formula, symmetry, case, functional, electron affinity χ [eV]
monoclinic Hg3ZrSe2Br6(001) slab, No. 14, slab thickness = 20.3 Å, HSEsol, 4.44